FeCoIr₄ intermetallic [No. 36] was studied in r2SCAN meta-GGA, where its sizes of spin moments (with spin-orbit coupling, Fe) equals 3.15 μB and its sizes of spin moments (with spin-orbit coupling, Co) equals 1.89 μB. Within r2SCAN meta-GGA, Sr2PtInO6 [P21/c] is found to have a sizes of spin moments (with spin-orbit coupling, Pt) of 0.13 μB and a net spin moment (with spin-orbit coupling) of 0.38 μB per formula unit. Within r2SCAN meta-GGA, Ta₂CrPt₉ intermetallic [No. 123] is found to have a sizes of spin moments (with spin-orbit coupling, Cr) of 3.60 μB and a net spin moment (with spin-orbit coupling) of 4.23 μB per formula unit. Within r2SCAN meta-GGA, YFe4Sn6 [I-42m] is found to have a sizes of spin moments (with spin-orbit coupling, Fe) of 2.51 μB and a net spin moment (with spin-orbit coupling) of 9.08 μB per formula unit. sodium nickel platinum oxide (Na₃Ni₂PtO₆) [No. 12] was studied in r²SCAN+U, where its sizes of spin moments (with spin-orbit coupling, Ni) equals 1.59 μB, its sizes of spin moments (with spin-orbit coupling, Pt) equals 0.18 μB and its net spin moment (with spin-orbit coupling) equals 3.06 μB per formula unit. TiFe₂Pt₉ intermetallic [No. 123] was studied in r2SCAN meta-GGA, where its sizes of spin moments (with spin-orbit coupling, Fe) equals 3.60 μB. NiCrTe4 [C2/m] was studied in r²SCAN+rVV10, where its sizes of spin moments (with spin-orbit coupling, Cr) equals 2.94 μB. potassium barium neptunium oxide (K₃Ba₂NpO₆) [No. 12] was studied in r²SCAN+U, where its sizes of spin moments (with spin-orbit coupling, Np) equals 1.73 μB and its net spin moment (with spin-orbit coupling) equals 1.88 μB per formula unit. Within r²SCAN+rVV10, MnS₄Se₂Ta₂ [No. 9] is found to have a sizes of spin moments (with spin-orbit coupling, Mn) of 2.98 μB and a sizes of spin moments (with spin-orbit coupling, Ta) of 0.27 μB. Within r2SCAN meta-GGA, K₃O₇Si₂Yb [No. 193] is found to have a sizes of spin moments (with spin-orbit coupling, Yb) of 0.88 μB. Within r2SCAN meta-GGA, lead magnesium neptunium oxide (PbMgNpO₆) [No. 163] is found to have a sizes of spin moments (with spin-orbit coupling, Np) of 0.94 μB. Within r²SCAN+U, O₂₄P₆V₃W [No. 1] is found to have a sizes of spin moments (with spin-orbit coupling, V) of 0.81 μB and a net spin moment (with spin-orbit coupling) of 3.00 μB per formula unit. Rb2LiUTe4 [P2/m] was studied in r²SCAN+rVV10, where its sizes of spin moments (with spin-orbit coupling, U) equals 1.55 μB. Within r2SCAN meta-GGA, Rb5Hg2F12 [C2/m] is found to have a sizes of spin moments (with spin-orbit coupling, Hg) of 0.16 μB and a net spin moment (with spin-orbit coupling) of 2.98 μB per formula unit. Sc2CrNpO8 [Cmmm] was studied in r2SCAN meta-GGA, where its sizes of spin moments (with spin-orbit coupling, Cr) equals 1.68 μB and its sizes of spin moments (with spin-orbit coupling, Np) equals 0.99 μB. potassium mercury nickel chloride (KHgNiCl₆) [No. 5] was studied in r²SCAN+U+rVV10, where its sizes of spin moments (with spin-orbit coupling, Ni) equals 1.62 μB and its net spin moment (with spin-orbit coupling) equals 1.01 μB per formula unit. Within r2SCAN meta-GGA, chromium platinum silicide (CrPt₂Si₃) [No. 26] is found to have a sizes of spin moments (with spin-orbit coupling, Cr) of 0.64 μB. Within r2SCAN meta-GGA, Fe2Pt3Ag [P4/mmm] is found to have a sizes of spin moments (with spin-orbit coupling, Fe) of 3.31 μB and a net spin moment (with spin-orbit coupling) of 7.37 μB per formula unit. Within r2SCAN meta-GGA, URuGa₅ intermetallic [No. 123] is found to have a sizes of spin moments (with spin-orbit coupling, U) of 2.04 μB and a sizes of spin moments (with spin-orbit coupling, Ru) of 0.14 μB. Within r2SCAN meta-GGA, Fe6NiIr [Cmmm] is found to have a sizes of spin moments (with spin-orbit coupling, Ni) of 1.12 μB, a sizes of spin moments (with spin-orbit coupling, Ir) of 0.83 μB and a net spin moment (with spin-orbit coupling) of 19.10 μB per formula unit. Within r²SCAN+U, actinium aluminum chromium oxide (Ac₃Al₂CrO₉) [No. 164] is found to have a sizes of spin moments (with spin-orbit coupling, Cr) of 2.39 μB. europium protactinium oxide (EuPaO₄) [No. 166] was studied in r2SCAN meta-GGA, where its sizes of spin moments (with spin-orbit coupling, Eu) equals 5.98 μB and its net spin moment (with spin-orbit coupling) equals 5.98 μB per formula unit. MnSb₄Se₇ [No. 8] was studied in r²SCAN+rVV10, where its sizes of spin moments (with spin-orbit coupling, Mn) equals 4.32 μB. Within r²SCAN+rVV10, strontium plutonium chloride (SrPuCl₆) [No. 148] is found to have a sizes of spin moments (with spin-orbit coupling, Pu) of 3.67 μB and a net spin moment (with spin-orbit coupling) of 3.84 μB per formula unit. Within r2SCAN meta-GGA, HfFe3B2 [P6/mmm] is found to have a sizes of spin moments (with spin-orbit coupling, Hf) of 0.25 μB, a sizes of spin moments (with spin-orbit coupling, Fe) of 1.68 μB and a net spin moment (with spin-orbit coupling) of 4.37 μB per formula unit. V₁₂MnSn₃ intermetallic [No. 47] was studied in r2SCAN meta-GGA, where its sizes of spin moments (with spin-orbit coupling, Mn) equals 2.51 μB. Within r²SCAN+U, lithium lead vanadium chloride (LiPbVCl₆) [No. 149] is found to have a sizes of spin moments (with spin-orbit coupling, V) of 1.76 μB. Within r²SCAN+rVV10, cesium sodium uranium sulfide (Cs₃NaU₂S₆) [No. 12] is found to have a sizes of spin moments (with spin-orbit coupling, U) of 1.80 μB and a net spin moment (with spin-orbit coupling) of 3.76 μB per formula unit. Ca₂Rh₃Au intermetallic [No. 166] was studied in r2SCAN meta-GGA, where its sizes of spin moments (with spin-orbit coupling, Rh) equals 0.28 μB. sodium gallium neptunium sulfide (Na₃GaNp₃S₈) [No. 166] was studied in r2SCAN meta-GGA, where its sizes of spin moments (with spin-orbit coupling, Np) equals 3.25 μB and its net spin moment (with spin-orbit coupling) equals 10.60 μB per formula unit. calcium lanthanum platinum oxide (Ca₂LaPtO₆) [No. 14] was studied in r2SCAN meta-GGA, where its sizes of spin moments (with spin-orbit coupling, Pt) equals 0.21 μB and its net spin moment (with spin-orbit coupling) equals 0.58 μB per formula unit. Within r²SCAN+U, thallium copper fluoride (Tl₄Cu₃F₁₀) [No. 139] is found to have a sizes of spin moments (with spin-orbit coupling, Cu) of 0.80 μB.